Simulation summary

revTPSS predicts that NiPd₂Si₄ [#12] has a calculated bandgap energy of 0.00 eV. HSE gives InGa₃PAs₃ [#160] a calculated bandgap energy of 0.81 eV. LDA predicts that In₂TiZnN [#123] has a calculated bandgap energy of 0.00 eV. HSE gives BaMg₅Ga₂ [#71] a calculated bandgap energy of 0.00 eV.